{"formula": "zinc-blende GaSb", "sg": "F-43m", "case": "Gd on Ga's site", "xc": "r2SCAN+rVV10", "Gd–Sb nearest-neighbour bond length for charge 0 [Å]": 2.94, "off-centre displacement of the Gd atom at charge 0 [Å]": 2.24}